DFT results

r²SCAN predicts that an O atom (bonded to 2 In and 1 Zn; 1.82 Å from the defect) at interstitial H (charge -1; as a hydroxyl; nearest metals Ga at 2.5 Å, In at 2.6 Å, Zn at 2.8 Å, Zn at 2.9 Å and In at 3.1 Å) in InGaZnO$_4$ with an amorphous structure (remark: such values missed their lab check; a learned potential made the glass; it may ionize in a larger cell; metals trap two of the electrons, and in HSE06 such forms are almost never as stable as charge +1) has a NQCC C_Q for ¹⁷O of 3.46 MHz and an asymmetry η$_Q$ of the quadrupole coupling tensor of 0.48.